First-principles data

r²SCAN with semicore states gives an O atom (bonded to 1 In and 3 Zn at 1.97 to 2.12 Å) in low-density non-crystalline InGaZnO₄ (mass density 4.75 g/cm³) (pristine, quenched model 2) (remark: such values missed their lab check; a learned potential made the glass) an electric quadrupole coupling constant C_Q of the O-17 nucleus of -2.26 MHz. HSE06 on r²SCAN geometries gives an O atom (bonded to 3 Ga; 3.10 Å from the defect) at interstitial H (charge +1; as a hydroxyl; nearest metals Ga at 2.4 Å, Zn at 2.4 Å, Ga at 2.6 Å, Ga at 3.1 Å and Ga at 3.2 Å) in amorphous Ga-Zn oxide (Ga:Zn = 5:1) (remark: such values missed their lab check; a learned potential made the glass) an electric quadrupole coupling constant C_Q of the O-17 nucleus of 6.02 MHz. r²SCAN gives an O atom (bonded to 1 In, 1 Ga and 1 Zn; 3.58 Å from the defect) at an O vacancy holding one H (charge -1; as H on metal; the missing O was bonded to 2 In, 1 Ga and 1 Zn; nearest metals Ga at 1.8 Å, In at 1.9 Å, Zn at 2.6 Å, In at 3.0 Å and Ga at 3.6 Å) in amorphous mixed oxide of indium, gallium and zinc in the atomic proportions 1:3:2 (remark: such values missed their lab check; a learned potential made the glass; it may ionize in a larger cell; metals trap two of the electrons, and in HSE06 such forms are almost never as stable as charge +1) an electric quadrupole coupling constant C_Q of the O-17 nucleus of 5.27 MHz and an asymmetry η_Q of the quadrupole coupling tensor of 0.46. HSE06 on r²SCAN geometries gives an O atom (bonded to 1 In and 3 Zn; 3.01 Å from the defect) at an O vacancy (charge 0; the missing O was bonded to 2 In and 1 Zn; nearest metals Zn at 1.6 Å, In at 1.9 Å, In at 2.3 Å, Zn at 2.7 Å and Zn at 3.1 Å) in amorphous In-Zn oxide (In:Zn = 1:3) (remark: such values missed their lab check; a learned potential made the glass; it may ionize in a larger cell; the sign means little, as η is near 1) an electric quadrupole coupling constant C_Q of the O-17 nucleus of -2.27 MHz. LAK on r²SCAN geometries gives an O atom (bonded to 1 In and 2 Ga; 2.87 Å from the defect) at interstitial H (charge -1; as a hydroxyl; nearest metals Zn at 2.4 Å, In at 2.7 Å, In at 2.8 Å, Ga at 2.9 Å and In at 3.1 Å) in amorphous In-Ga-Zn oxide (In:Ga:Zn = 2:2:1) (remark: such values missed their lab check; a learned potential made the glass; metals trap two of the electrons, and in HSE06 such forms are almost never as stable as charge +1; the sign means little, as η is near 1) an electric quadrupole coupling constant C_Q of the O-17 nucleus of 4.64 MHz. HSE06 on r²SCAN geometries gives an O atom (bonded to 3 In and 1 Ga; 3.88 Å from the defect) at interstitial H (charge -1; as a hydroxyl; nearest metals Ga at 2.5 Å, In at 2.6 Å, In at 2.7 Å, Ga at 2.8 Å and In at 3.1 Å) in amorphous mixed oxide of indium, gallium and zinc in the atomic proportions 4:1:1 (remark: such values missed their lab check; a learned potential made the glass; metals trap two of the electrons, and in HSE06 such forms are almost never as stable as charge +1; includes a lasting rearrangement of the glass) an electric quadrupole coupling constant C_Q of the O-17 nucleus of 2.54 MHz. r²SCAN with semicore states predicts that an O atom (bonded to 1 In and 2 Ga at 1.92 to 2.11 Å) in non-crystalline In-Ga oxide of metal composition In:Ga = 3:1 (pristine, quenched model 1) (remark: such values missed their lab check; a learned potential made the glass) has an electric quadrupole coupling constant C_Q of the O-17 nucleus of 3.98 MHz. r²SCAN gives an O atom (bonded to 3 In and 1 Zn at 2.05 to 2.32 Å) in amorphous mixed oxide of indium, gallium and zinc in the atomic proportions 2:1:2 (pristine, quenched model 1) (remark: such values missed their lab check; a learned potential made the glass) an electric quadrupole coupling constant C_Q of the O-17 nucleus of -2.91 MHz and an asymmetry η_Q of the quadrupole coupling tensor of 0.30. LAK on r²SCAN geometries predicts that an O atom (bonded to 3 In; 3.20 Å from the defect) at an O vacancy (charge +2; the missing O was bonded to 2 In and 1 Ga; nearest metals In at 2.2 Å, Ga at 2.3 Å, In at 2.6 Å, In at 3.0 Å and Ga at 3.4 Å) in amorphous mixed oxide of indium, gallium and zinc in the atomic proportions 3:2:1 (remark: such values missed their lab check; a learned potential made the glass; the sign means little, as η is near 1) has an electric quadrupole coupling constant C_Q of the O-17 nucleus of -4.44 MHz. LAK on r²SCAN geometries predicts that an O atom (bonded to 2 In and 2 Zn; 3.45 Å from the defect) at interstitial H (charge +1; as a hydroxyl; nearest metals Ga at 2.4 Å, Zn at 2.6 Å, In at 2.6 Å, Ga at 3.1 Å and Ga at 3.5 Å) in amorphous mixed oxide of indium, gallium and zinc in the atomic proportions 1:1:4 (remark: such values missed their lab check; a learned potential made the glass) has an electric quadrupole coupling constant C_Q of the O-17 nucleus of 2.73 MHz. HSE06 on r²SCAN geometries gives an O atom (bonded to 2 In and 1 Ga at 1.87 to 2.16 Å) in amorphous mixed oxide of indium, gallium and zinc in the atomic proportions 3:1:1 (pristine, quenched model 4) (remark: such values missed their lab check; a learned potential made the glass; the sign means little, as η is near 1) an electric quadrupole coupling constant C_Q of the O-17 nucleus of 3.79 MHz. LAK on r²SCAN geometries gives an O atom (bonded to 3 In; 3.44 Å from the defect) at interstitial H (charge +1; as a hydroxyl; nearest metals Ga at 2.4 Å, In at 2.6 Å, In at 2.9 Å, In at 3.1 Å and In at 3.3 Å) in amorphous mixed oxide of indium, gallium and zinc in the atomic proportions 10:1:1 (remark: such values missed their lab check; a learned potential made the glass; includes a lasting rearrangement of the glass) an electric quadrupole coupling constant C_Q of the O-17 nucleus of 4.85 MHz. HSE06 on r²SCAN geometries predicts that an O atom (bonded to 2 In, 1 Ga and 1 Zn at 1.86 to 2.24 Å) in amorphous In-Ga-Zn oxide (In:Ga:Zn = 1:2:1) (defect-free, quenched sample 2) (remark: such values missed their lab check; a learned potential made the glass; the sign means little, as η is near 1) has an electric quadrupole coupling constant C_Q of the O-17 nucleus of -2.51 MHz. r²SCAN gives an O atom (bonded to 3 In and 1 Ga; 3.17 Å from the defect) at interstitial H (charge -1; as H on metal; nearest metals In at 1.7 Å, In at 2.1 Å, Zn at 2.5 Å, In at 3.2 Å and In at 3.4 Å) in amorphous In-Ga-Zn oxide (In:Ga:Zn = 2:1:1) (remark: such values missed their lab check; a learned potential made the glass; usually not the lowest form at this charge; includes a lasting rearrangement of the glass) an electric quadrupole coupling constant C_Q of the O-17 nucleus of 3.05 MHz and an asymmetry η_Q of the quadrupole coupling tensor of 0.37. HSE06 on r²SCAN geometries predicts that an O atom (bonded to 1 Ga and 3 Zn; 3.47 Å from the defect) at an O vacancy holding two H (charge 0; as two H on metals; the missing O was bonded to 2 In, 1 Ga and 1 Zn; nearest metals In at 2.1 Å, In at 2.1 Å, Ga at 2.3 Å, Zn at 2.8 Å and Ga at 3.3 Å) in amorphous mixed oxide of indium, gallium and zinc in the atomic proportions 3:1:2 (remark: such values missed their lab check; a learned potential made the glass; includes a lasting rearrangement of the glass) has an electric quadrupole coupling constant C_Q of the O-17 nucleus of -2.87 MHz. r²SCAN predicts that an O atom (bonded to 4 Zn at 1.90 to 2.03 Å) in non-crystalline Ga-Zn oxide of metal composition Ga:Zn = 1:5 (pristine, quenched model 1) (remark: such values missed their lab check; a learned potential made the glass; the sign means little, as η is near 1) has an electric quadrupole coupling constant C_Q of the O-17 nucleus of -1.83 MHz and an asymmetry η_Q of the quadrupole coupling tensor of 0.97.